crystal & space group & functional & mean Bader charge on calcium atoms [e] & mean Bader charge on bismuth atoms [e] & mean Bader charge on sulfur atoms [e] & mean Bader charge on fluorine atoms [e] \\
\hline
CaBi₂S₂F₄ & I4/mmm & DFT-r2SCAN & 1.70 & 1.75 & -0.96 & -0.82 \\